We ran DFT-r2SCAN on a copper substitutional on cobalt (site 2 of 2) in Co₃NiAl₄ (P4/mmm) (1 in 12) and found that its N(E) within ~0.4 eV of EF is 0.358 states/eV per atom, its spin polarisation of the electronic states near the Fermi level is 10.45 % and its highest spin moment of any atom is 0.903 Bohr magnetons.
When Hf2B3 (Cmcm) is calculated with DFT-r2SCAN, the N(E) within ~0.4 eV of EF is 0.278 states/eV per atom.
We ran r2SCAN+SOC on TiTa₂Mo₅ (I4/mmm) and found that its N(E) within ~0.4 eV of EF is 0.793 states/eV per atom.
We ran DFT-r2SCAN on a gallium substitutional on silicon (6-fold site) in ZrNi₆Si₄ (P6̄m2) (1 in 12) and found that its N(E) within ~0.4 eV of EF is 0.483 states/eV per atom.
When ZrSn₃Se₈ (P1̄) is calculated with rVV10, the N(E) within ~0.4 eV of EF is 0.341 states/eV per atom.
When ordered CrW₀.₅Mo₀.₅N₂ (P3m1) is calculated with TM, the N(E) within ~0.4 eV of EF is 0.623 states/eV per atom.
We ran r2SCAN+D3(BJ) on a tin substitutional on gallium in CaRh₂GaSi (I4mm) (1 in 5) and found that its N(E) within ~0.4 eV of EF is 0.365 states/eV per atom.
We ran DFT-PBEsol on Hf₃VZn₈ (Cm) and found that its N(E) within ~0.4 eV of EF is 0.697 states/eV per atom, its spin polarisation of the electronic states near the Fermi level is -19.44 % and its highest spin moment of any atom is 2.044 Bohr magnetons.
We ran DFT-PBEsol on a neutral Fe vacancy (site 2 of 6) in Fe14CoNi (Cmmm) (32-atom cell) and found that its N(E) within ~0.4 eV of EF is 0.999 states/eV per atom, its spin polarisation of the electronic states near the Fermi level is 3.19 %, its M_tot per cell is 67.49 Bohr magnetons and its highest spin moment of any atom is 2.563 Bohr magnetons.
When a zirconium substitutional on lanthanum in LaFe (R3̄m) (1 in 14) is calculated with DFT-HSE06, the N(E) within ~0.4 eV of EF is 0.722 states/eV per atom, the spin polarisation of the electronic states near the Fermi level is -15.37 %, the M_tot per cell is 26.16 Bohr magnetons and the highest spin moment of any atom is 2.735 Bohr magnetons.
When a neutral tin-site vacancy (8-fold site) in SrAu₃Sn₂ (P1̄) (24-atom cell) is calculated with DFT-PBEsol, the N(E) within ~0.4 eV of EF is 0.360 states/eV per atom.
When Ca₃Pt₄Zn₇ (P1̄) is calculated with HISS, the N(E) within ~0.4 eV of EF is 0.308 states/eV per atom.